With r²SCAN, we obtain for CdZnS2 (Pmn21) a largest longitudinal e of 0.41 C/m², a largest longitudinal d of 6.1 pC/N, a largest shear d of 9.0 pC/N, a size of hydrostatic d of 0.2 pC/N, a largest longitudinal g of 71.7 mV m/N and a largest thickness coupling k2 of 1.8 %.
With r²SCAN, we obtain for RbZn2(BO3)Br2 (R32, rhombohedral) a largest longitudinal e of 0.12 C/m², a largest longitudinal d of 2.5 pC/N, a largest shear d of 5.6 pC/N, a size of hydrostatic d of 0.0 pC/N, a largest longitudinal g of 63.4 mV m/N and a largest thickness coupling k2 of 0.4 %.
With r²SCAN, we obtain for SrGaSbO (P63mc, hexagonal) a largest longitudinal e of 0.42 C/m², a largest longitudinal d of 7.0 pC/N, a largest shear d of 16.0 pC/N, a size of hydrostatic d of 3.7 pC/N, a largest longitudinal g of 59.7 mV m/N and a largest thickness coupling k2 of 1.8 %.
Calculations on zincblende CdSe (F-43m, cubic) with r2SCAN+rVV10 and r2SCAN yield a largest longitudinal e of 0.25 C/m², a largest longitudinal d of 5.7 pC/N, a largest shear d of 9.9 pC/N, a size of hydrostatic d of 0.0 pC/N, a largest longitudinal g of 64.1 mV m/N and a largest thickness coupling k2 of 0.8 %.
Calculations on Sc11Nb3O24 (P1) with r²SCAN yield a largest longitudinal e of 1.14 C/m², a largest longitudinal d of 6.4 pC/N, a largest shear d of 9.6 pC/N, a size of hydrostatic d of 2.6 pC/N, a largest longitudinal g of 20.8 mV m/N and a largest thickness coupling k2 of 1.6 %.
With r2SCAN+rVV10 and r2SCAN, we obtain for Cu2WTe4 (I-42m, tetragonal) a largest longitudinal e of 0.05 C/m², a largest longitudinal d of 2.0 pC/N, a largest shear d of 6.0 pC/N, a size of hydrostatic d of 0.0 pC/N, a largest longitudinal g of 20.8 mV m/N and a largest thickness coupling k2 of 0.0 %.
With r²SCAN, we obtain for ZnS (P3m1, trigonal) a largest longitudinal e of 0.16 C/m², a largest longitudinal d of 1.7 pC/N, a largest shear d of 3.0 pC/N, a size of hydrostatic d of 0.3 pC/N, a largest longitudinal g of 22.1 mV m/N and a largest thickness coupling k2 of 0.2 %.
With r²SCAN, we obtain for Mg3HgO4 (Pmn21) a largest longitudinal e of 1.34 C/m², a largest longitudinal d of 15.1 pC/N, a largest shear d of 20.9 pC/N, a size of hydrostatic d of 0.1 pC/N, a largest longitudinal g of 130 mV m/N and a largest thickness coupling k2 of 10.6 %.
With r²SCAN, we obtain for Mg2CdZnS4 (I-42m, tetragonal) a largest longitudinal e of 0.31 C/m², a largest longitudinal d of 4.7 pC/N, a largest shear d of 8.4 pC/N, a size of hydrostatic d of 0.0 pC/N, a largest longitudinal g of 68.4 mV m/N and a largest thickness coupling k2 of 1.3 %.
With r²SCAN, we obtain for Li2ZnGeO4 (Pmn21) a largest longitudinal e of 0.91 C/m², a largest longitudinal d of 8.3 pC/N, a largest shear d of 11.9 pC/N, a size of hydrostatic d of 0.3 pC/N, a largest longitudinal g of 112 mV m/N and a largest thickness coupling k2 of 7.5 %.
With r2SCAN+rVV10 and r2SCAN, we obtain for WMo3Se4S4 (P3m1, trigonal) a largest longitudinal e of 0.04 C/m², a largest longitudinal d of 0.3 pC/N, a largest shear d of 0.5 pC/N, a size of hydrostatic d of 0.1 pC/N, a largest longitudinal g of 1.9 mV m/N and a largest thickness coupling k2 of 0.0 %.
With r2SCAN+U and HSE06, we obtain for Na2MnGeO4 (Pc, monoclinic) a largest longitudinal e of 0.90 C/m², a largest longitudinal d of 17.7 pC/N, a largest shear d of 24.7 pC/N, a size of hydrostatic d of 2.6 pC/N, a largest longitudinal g of 226 mV m/N and a largest thickness coupling k2 of 12.7 %.
With r2SCAN+rVV10 and r2SCAN, we obtain for Hg3Te2Cl2 (I213, cubic) a largest longitudinal e of 0.38 C/m², a size of hydrostatic d of 0.0 pC/N, a largest longitudinal g of 117 mV m/N, a largest clamped film e31f of 0.43 C/m² and a largest harvesting figure of 1.0 GPa.
Calculations on Ag2SiTe2Se (Cmc21, orthorhombic) with r2SCAN+rVV10 and r2SCAN yield a largest longitudinal e of 0.19 C/m², a largest longitudinal d of 3.8 pC/N, a largest shear d of 9.0 pC/N, a size of hydrostatic d of 2.4 pC/N, a largest longitudinal g of 34.7 mV m/N and a largest thickness coupling k2 of 0.4 %.
With r2SCAN+rVV10 and r2SCAN, we obtain for GeSb2Te4 (R3m) a largest longitudinal e of 0.77 C/m², a largest longitudinal d of 17.7 pC/N, a largest shear d of 32.6 pC/N, a size of hydrostatic d of 10.6 pC/N, a largest longitudinal g of 69.0 mV m/N and a largest thickness coupling k2 of 3.6 %.
Calculations on NdGa3(BO3)4 (R32) with r²SCAN yield a largest longitudinal e of 0.99 C/m², a largest longitudinal d of 9.0 pC/N, a largest shear d of 19.7 pC/N, a size of hydrostatic d of 0.0 pC/N, a largest longitudinal g of 75.8 mV m/N and a largest thickness coupling k2 of 2.8 %.
Calculations on AgAlTeS (Cc) with r2SCAN+rVV10 and r2SCAN yield a largest longitudinal e of 0.24 C/m², a largest longitudinal d of 5.4 pC/N, a largest shear d of 11.7 pC/N, a size of hydrostatic d of 0.6 pC/N, a largest longitudinal g of 65.6 mV m/N and a largest thickness coupling k2 of 0.8 %.
With r2SCAN and HSE06, we obtain for Zn3MnS4 (P3m1) a largest longitudinal e of 0.17 C/m², a largest longitudinal d of 2.3 pC/N, a largest shear d of 5.0 pC/N, a size of hydrostatic d of 0.6 pC/N, a largest longitudinal g of 32.4 mV m/N and a largest thickness coupling k2 of 0.3 %.
With r²SCAN, we obtain for InTaO4 (Pnc2, orthorhombic) a largest longitudinal e of 2.05 C/m², a largest longitudinal d of 11.7 pC/N, a largest shear d of 27.1 pC/N, a size of hydrostatic d of 3.7 pC/N, a largest longitudinal g of 57.1 mV m/N and a largest thickness coupling k2 of 7.7 %.
Calculations on MnGeTeO6 (P312) with r2SCAN+U and HSE06 yield a largest longitudinal e of 0.02 C/m², a largest longitudinal d of 0.1 pC/N, a largest shear d of 1.5 pC/N, a size of hydrostatic d of 0.0 pC/N, a largest longitudinal g of 1.4 mV m/N and a largest thickness coupling k2 of 0.0 %.
Calculations on BaGa2SiSe6 (P1, triclinic) with r2SCAN+rVV10 and r2SCAN yield a largest longitudinal e of 0.68 C/m², a largest longitudinal d of 15.2 pC/N, a largest shear d of 30.9 pC/N, a size of hydrostatic d of 6.4 pC/N, a largest longitudinal g of 131 mV m/N and a largest thickness coupling k2 of 5.3 %.
Calculations on Mg2CdSeS2 (Cmc21, orthorhombic) with r2SCAN+rVV10 and r2SCAN yield a largest longitudinal e of 0.52 C/m², a largest longitudinal d of 10.9 pC/N, a largest shear d of 15.3 pC/N, a size of hydrostatic d of 0.5 pC/N, a largest longitudinal g of 142 mV m/N and a largest thickness coupling k2 of 4.3 %.
With r²SCAN, we obtain for InNbTeO5(TeO3) (Pca21, orthorhombic) a largest longitudinal e of 2.75 C/m², a size of hydrostatic d of 5.0 pC/N, a largest longitudinal g of 56.7 mV m/N and a largest thickness coupling k2 of 10.3 %.
Calculations on AgIn2SbTe2 (Cmc21, orthorhombic) with r2SCAN+rVV10 and r2SCAN yield a largest longitudinal e of 0.18 C/m², a largest longitudinal d of 2.6 pC/N, a largest shear d of 8.0 pC/N, a size of hydrostatic d of 3.4 pC/N, a largest longitudinal g of 17.5 mV m/N and a largest thickness coupling k2 of 0.3 %.
Calculations on BaZnSnS4 (Fdd2, orthorhombic) with r2SCAN+rVV10 and r2SCAN yield a largest longitudinal e of 0.03 C/m², a largest longitudinal d of 0.6 pC/N, a largest shear d of 1.9 pC/N, a size of hydrostatic d of 0.2 pC/N, a largest longitudinal g of 7.8 mV m/N and a largest thickness coupling k2 of 0.0 %.
With r²SCAN, we obtain for Ge7Si25 (P1, triclinic) a largest longitudinal e of 0.01 C/m², a largest longitudinal d of 0.0 pC/N, a largest shear d of 0.1 pC/N, a size of hydrostatic d of 0.0 pC/N, a largest longitudinal g of 0.3 mV m/N and a largest thickness coupling k2 of 0.0 %.
Calculations on Cu2CrSe4 (P-42m, tetragonal) with r2SCAN+rVV10 and r2SCAN yield a largest longitudinal e of 0.16 C/m², a largest longitudinal d of 6.9 pC/N, a largest shear d of 13.1 pC/N, a size of hydrostatic d of 0.0 pC/N, a largest longitudinal g of 74.4 mV m/N and a largest thickness coupling k2 of 0.7 %.
With r²SCAN, we obtain for BaSrCu2S2F2 (P4mm, tetragonal) a largest longitudinal e of 0.21 C/m², a largest longitudinal d of 2.0 pC/N, a largest shear d of 4.1 pC/N, a size of hydrostatic d of 2.0 pC/N, a largest longitudinal g of 17.1 mV m/N and a largest thickness coupling k2 of 0.3 %.
Calculations on PNF2 (Cmc21) with r2SCAN+rVV10 and r2SCAN yield a largest longitudinal e of 0.29 C/m², a largest longitudinal d of 4.4 pC/N, a largest shear d of 6.1 pC/N, a size of hydrostatic d of 0.1 pC/N, a largest longitudinal g of 98.6 mV m/N and a largest thickness coupling k2 of 2.4 %.
Calculations on WMo3Te4Se4 (P3m1, trigonal) with r2SCAN+rVV10 and r2SCAN yield a largest longitudinal e of 0.04 C/m², a largest longitudinal d of 0.3 pC/N, a largest shear d of 0.7 pC/N, a size of hydrostatic d of 0.2 pC/N, a largest longitudinal g of 2.7 mV m/N and a largest thickness coupling k2 of 0.0 %.
With r²SCAN, we obtain for Pb3GeO5 (P21, monoclinic) a largest longitudinal e of 0.47 C/m², a largest longitudinal d of 9.6 pC/N, a largest shear d of 9.5 pC/N, a size of hydrostatic d of 6.9 pC/N, a largest longitudinal g of 84.0 mV m/N and a largest thickness coupling k2 of 3.6 %.
With r2SCAN+rVV10 and r2SCAN, we obtain for Ba2BiAlTe5 (Cmc21, orthorhombic) a largest longitudinal e of 0.25 C/m².